According to GFN1-xTB (tight binding), tetragonal SnSi4Ge5 [I-4] ([001] axis strained uniaxially by +1.6%) has a volume of 24 Å^3/atom.